Calculated properties

Tl8Po3 in C2/m
functional: r2SCAN+rVV10
6s-projected local density of states at the Fermi level per eV per thallium atom: 0.034
6p-projected local density of states at the Fermi level per eV per thallium atom: 0.22
6p-projected local density of states at the Fermi level per eV per polonium atom: 0.18

Ca2MnCl6 in Pnnm
functional: r2SCAN+U+rVV10
magnetisation μ0M: 0.25 T